When Sc2Ba2O5 [P4/mmm, No. 123] is calculated with LDA, the volume is 15.0 Å³ per atom.
We ran r²SCAN on Ga5P3Se3 [Pmm2, No. 25] and found that its hole mass (harmonic mean over directions) is 0.622 m_e.
When HfTa3C2 [C2/m] is calculated with GGA-PBEsol, the density of states within about 0.4 eV of the Fermi level is 0.512 states/eV per atom.
When V2Ti2C3 [R-3m, No. 166] is calculated with HSE06, the calculated band gap is 0.00 eV.
We ran BEEF-vdW on MoNbSe4 [R3m, No. 160] (under 2 GPa) and found that its density of states within about 0.4 eV of the Fermi level is 0.391 states/eV per atom.
When anatase titania (+1% (001) biaxial strain) is calculated with B3LYP, the calculated band gap is 3.87 eV. Experiment gives unstrained TiO2 (anatase, I41/amd) a band gap of 3.2 eV (bulk value).
We ran HSE06 on Ga8P7Sb [I-42m, No. 121] (+1.6% (001) biaxial strain) and found that its volume is 21.6 Å³ per atom.
We ran HSE12 on Al4Mn3PdY2 [P-4m2, No. 115] and found that its net moment is 1.26 μB per atom.
When VMnFeGa [F-43m] (+3.6% uniaxial strain along [111]) is calculated with r²SCAN (remark: doubtful), the volume is 13.6 Å³ per atom.
We ran MACE-MPA-0 (machine-learned potential) on WRhBaO6 [P312, No. 149] and found that its lowest optical phonon at the zone centre (negative if imaginary) is 75.34 cm⁻¹.
When VMnCsF6 [P-31m, No. 162] is calculated with LDA (remark: doubtful: it includes the strain energy of another functional's geometry), the energy of formation is -2.86 eV per atom.
When ScTlO2 [Ima2, No. 46] is calculated with HSE06, the density is 6.379 g/cm³, the mean distance to the nearest neighbour is 2.134 Å, the lattice constant a is 6.147 Å, the lattice constant b is 8.466 Å, the lattice constant c is 5.629 Å and the mean distance from the Sc site to its 4 nearest neighbours is 1.991 Å.